compound, system, functional, remark, "Rh 3d5/2 BE (vs. E_F, one-point calibration to experiment) [eV]", rhodium 3d5/2 core-electron binding energy shift (ΔCEBE) from the same level in the substrate [eV]
bare Rh(111), "surface Rh atom (bonded to 9 Rh, and to W of the adsorbate; level with the adsorbate-free surface's top heavy atom) beside intact adsorbed WOCl4, coverage 1.01 per nm²", PBEsol ΔSCF on r2SCAN+rVV10 geometries, "its lab check passed, but had no case like this; partly dissociated, with a bond stretched by over 18%; at best metastable, as a reacted form is lower", 307.07, -0.15